DFT results

RPBE ΔSCF on r2SCAN+rVV10 geometries gives a surface Ru atom (bonded to H and 9 Ru; level with the adsorbate-free surface's top heavy atom; one of 6 alike) beside the adsorbed product of the step H2 → H* + H* (H2 dissociates at a bond to H) on bare Ru(0001) (coverage 0.99 per nm²) (remark: the product may have lower forms) a Ru 3d5/2 BE (vs. EF, one-point calibration to experiment) of 279.68 eV and a Ru 3d5/2 core-level shift with respect to the substrate line of -0.31 eV. RPBE ΔSCF on r2SCAN+rVV10 geometries predicts that a surface Ru atom (bonded to 6 Al and 4 Ru, and to C of the adsorbate; 0.2 Å above the adsorbate-free surface's top heavy atom) beside reacted CF3 (split into CF (on Ru) and 2 × F (on Al and Ru)) on pristine RuAl (110) facet (areal coverage of 1.00 per square nanometer) (remark: its lab check passed, but had no case like this; its calibration, in a metal, may not carry over; other products may be lower) has a Ru 3d5/2 BE (vs. EF, one-point calibration to experiment) of 279.88 eV.